{"compound": "MoSi2", "space_group": "No. 139", "system": "iron at the silicon position", "method": "PBEsol", "local magnetic moment of the Fe defect atom along the cell's [μB]": 2.83}